DFT results

1. IrMoPtV [Pmmm, #47]: r2SCAN ωp 6.10 eV, r.m.s. Fermi speed 6.31 ×10⁵ m/s, ρ0 × λ 8.80 ×10⁻¹⁶ Ω m², plasma frequency along the direction where it is lowest 6.09 eV, Drude plasma energy (maximum over directions) 6.11 eV, ρ0λ along the best axis 8.54 ×10⁻¹⁶ Ω m²
2. GeMnTi [P-62m, #189]: r2SCAN ωp 2.19 eV, r.m.s. Fermi speed 2.82 ×10⁵ m/s, ρ0 × λ 32.1 ×10⁻¹⁶ Ω m², plasma frequency along the direction where it is lowest 1.55 eV, Drude plasma energy (maximum over directions) 3.10 eV, ρ0λ along the best axis 17.6 ×10⁻¹⁶ Ω m²
3. AgIn4Pt3Sr2 [P-4m2, #115]: r2SCAN ωp 4.54 eV, r.m.s. Fermi speed 6.29 ×10⁵ m/s, ρ0 × λ 15.6 ×10⁻¹⁶ Ω m², plasma frequency along the direction where it is lowest 3.59 eV, Drude plasma energy (maximum over directions) 4.95 eV, ρ0λ along the best axis 12.9 ×10⁻¹⁶ Ω m²
4. Ag15Y2Zn2 [R-3m, #166]: r2SCAN ωp 4.52 eV, r.m.s. Fermi speed 5.64 ×10⁵ m/s, ρ0 × λ 14.8 ×10⁻¹⁶ Ω m², plasma frequency along the direction where it is lowest 4.40 eV, Drude plasma energy (maximum over directions) 4.77 eV, ρ0λ along the best axis 13.7 ×10⁻¹⁶ Ω m²
5. Al16Rh3 [Ccce, #68]: r2SCAN ωp 2.53 eV, r.m.s. Fermi speed 4.54 ×10⁵ m/s, ρ0 × λ 37.0 ×10⁻¹⁶ Ω m², plasma frequency along the direction where it is lowest 2.20 eV, Drude plasma energy (maximum over directions) 2.75 eV, ρ0λ along the best axis 31.6 ×10⁻¹⁶ Ω m²
6. Ba2Au6GeSi [C2/m]: r2SCAN ωp 4.43 eV, r.m.s. Fermi speed 7.47 ×10⁵ m/s, ρ0 × λ 19.7 ×10⁻¹⁶ Ω m², plasma frequency along the direction where it is lowest 4.36 eV, Drude plasma energy (maximum over directions) 4.46 eV, ρ0λ along the best axis 19.3 ×10⁻¹⁶ Ω m²
7. SrIr2Sn2 [I4/mmm]: r2SCAN ωp 4.86 eV, r.m.s. Fermi speed 5.77 ×10⁵ m/s, ρ0 × λ 13.0 ×10⁻¹⁶ Ω m², plasma frequency along the direction where it is lowest 4.66 eV, Drude plasma energy (maximum over directions) 5.25 eV, ρ0λ along the best axis 12.0 ×10⁻¹⁶ Ω m²
8. Ni6ScSi6 [P6/mmm, #191]: r2SCAN ωp 3.23 eV, r.m.s. Fermi speed 4.01 ×10⁵ m/s, ρ0 × λ 20.7 ×10⁻¹⁶ Ω m², plasma frequency along the direction where it is lowest 2.79 eV, Drude plasma energy (maximum over directions) 3.95 eV, ρ0λ along the best axis 16.2 ×10⁻¹⁶ Ω m²
9. Hf5Nb [P-62m]: r2SCAN ωp 3.23 eV, r.m.s. Fermi speed 2.80 ×10⁵ m/s, ρ0 × λ 14.4 ×10⁻¹⁶ Ω m², plasma frequency along the direction where it is lowest 2.96 eV, Drude plasma energy (maximum over directions) 3.72 eV, ρ0λ along the best axis 10.3 ×10⁻¹⁶ Ω m²
10. BiPtTe [P3m1, #156]: r2SCAN+rVV10 ωp 5.88 eV, r.m.s. Fermi speed 8.59 ×10⁵ m/s, ρ0 × λ 13.3 ×10⁻¹⁶ Ω m², plasma frequency along the direction where it is lowest 4.69 eV, Drude plasma energy (maximum over directions) 6.40 eV, ρ0λ along the best axis 11.3 ×10⁻¹⁶ Ω m²
11. B2C3Ni2Th3 [I4/mmm, #139]: r2SCAN ωp 3.93 eV, r.m.s. Fermi speed 4.19 ×10⁵ m/s, ρ0 × λ 15.1 ×10⁻¹⁶ Ω m², plasma frequency along the direction where it is lowest 2.20 eV, Drude plasma energy (maximum over directions) 4.56 eV, ρ0λ along the best axis 11.6 ×10⁻¹⁶ Ω m²
12. Ir2Mg3RuSn3 [P-62m, #189]: r2SCAN ωp 4.26 eV, r.m.s. Fermi speed 4.96 ×10⁵ m/s, ρ0 × λ 15.2 ×10⁻¹⁶ Ω m², plasma frequency along the direction where it is lowest 3.47 eV, Drude plasma energy (maximum over directions) 4.61 eV, ρ0λ along the best axis 13.8 ×10⁻¹⁶ Ω m²
13. Mo3Ti5 [Pmm2, #25]: r2SCAN ωp 4.41 eV, r.m.s. Fermi speed 2.93 ×10⁵ m/s, ρ0 × λ 8.00 ×10⁻¹⁶ Ω m², plasma frequency along the direction where it is lowest 3.39 eV, Drude plasma energy (maximum over directions) 5.15 eV, ρ0λ along the best axis 5.82 ×10⁻¹⁶ Ω m²
14. NiPt5Sb [P4/mmm, #123]: r2SCAN ωp 4.04 eV, r.m.s. Fermi speed 4.15 ×10⁵ m/s, ρ0 × λ 14.5 ×10⁻¹⁶ Ω m², plasma frequency along the direction where it is lowest 4.03 eV, Drude plasma energy (maximum over directions) 4.06 eV, ρ0λ along the best axis 14.3 ×10⁻¹⁶ Ω m²
15. AgTaZr2 [Pmmm, #47]: r2SCAN ωp 4.35 eV, r.m.s. Fermi speed 4.27 ×10⁵ m/s, ρ0 × λ 12.1 ×10⁻¹⁶ Ω m², plasma frequency along the direction where it is lowest 3.63 eV, Drude plasma energy (maximum over directions) 5.12 eV, ρ0λ along the best axis 8.79 ×10⁻¹⁶ Ω m²
16. RuSb2Sc6 [P-62m, #189]: r2SCAN ωp 1.71 eV, r.m.s. Fermi speed 1.77 ×10⁵ m/s, ρ0 × λ 33.7 ×10⁻¹⁶ Ω m², plasma frequency along the direction where it is lowest 1.60 eV, Drude plasma energy (maximum over directions) 1.90 eV, ρ0λ along the best axis 26.6 ×10⁻¹⁶ Ω m²
17. BaGeIrMg2 [P4/mmm, #123]: r2SCAN ωp 2.80 eV, r.m.s. Fermi speed 4.19 ×10⁵ m/s, ρ0 × λ 28.4 ×10⁻¹⁶ Ω m², plasma frequency along the direction where it is lowest 2.43 eV, Drude plasma energy (maximum over directions) 3.42 eV, ρ0λ along the best axis 20.4 ×10⁻¹⁶ Ω m²
18. AgMg5Pt6 [Immm, #71]: r2SCAN ωp 6.45 eV, r.m.s. Fermi speed 9.83 ×10⁵ m/s, ρ0 × λ 12.1 ×10⁻¹⁶ Ω m², plasma frequency along the direction where it is lowest 6.26 eV, Drude plasma energy (maximum over directions) 6.81 eV, ρ0λ along the best axis 11.1 ×10⁻¹⁶ Ω m²
19. BIr4Mg8 [Fd-3m, #227]: r2SCAN ωp 3.03 eV, r.m.s. Fermi speed 3.96 ×10⁵ m/s, ρ0 × λ 23.7 ×10⁻¹⁶ Ω m²
20. HfTiSi [P-62m]: r2SCAN ωp 2.80 eV, r.m.s. Fermi speed 3.51 ×10⁵ m/s, ρ0 × λ 22.4 ×10⁻¹⁶ Ω m², plasma frequency along the direction where it is lowest 1.86 eV, Drude plasma energy (maximum over directions) 4.08 eV, ρ0λ along the best axis 10.3 ×10⁻¹⁶ Ω m²
21. Fe3Ni3Si2 [Pmmm, #47]: r2SCAN ωp 2.24 eV, r.m.s. Fermi speed 1.96 ×10⁵ m/s, ρ0 × λ 22.6 ×10⁻¹⁶ Ω m², plasma frequency along the direction where it is lowest 1.65 eV, Drude plasma energy (maximum over directions) 2.66 eV, ρ0λ along the best axis 16.7 ×10⁻¹⁶ Ω m²
22. BiSc7 [Fm-3m, #225]: r2SCAN ωp 2.30 eV, r.m.s. Fermi speed 2.18 ×10⁵ m/s, ρ0 × λ 22.5 ×10⁻¹⁶ Ω m², spin polarization of the current 29 %
23. Ni2CoAl [F-43m]: r2SCAN ωp 6.54 eV, r.m.s. Fermi speed 4.59 ×10⁵ m/s, ρ0 × λ 6.96 ×10⁻¹⁶ Ω m², spin polarization of the current 65 %
24. Nb5Sb6Ti5 [Amm2, #38]: r2SCAN ωp 1.71 eV, r.m.s. Fermi speed 1.88 ×10⁵ m/s, ρ0 × λ 33.3 ×10⁻¹⁶ Ω m², plasma frequency along the direction where it is lowest 1.66 eV, Drude plasma energy (maximum over directions) 1.78 eV, ρ0λ along the best axis 32.0 ×10⁻¹⁶ Ω m²